DFT results

InGaAlAs$_{3}$ (Imm2), (010) surface plane, 6.2-Å-thick slab / WC / electron affinity 4.7 eV
Sn$_{8}$Ge$_{4}$PbSi$_{3}$ (P3m1) / DFT (LDA) / density of states within about 0.4 eV of the Fermi level 0.226 states/eV per atom
Ba$_{3}$B$_{6}$SnGeO$_{16}$ (P1) / DFT-PBE / calculated band gap 3.5 eV
Ni$_{2}$Cu$_{3}$ (Immm), (001) surface plane, 6.2-Å-thick slab / vdW-DF-C09 / work function 4.8 eV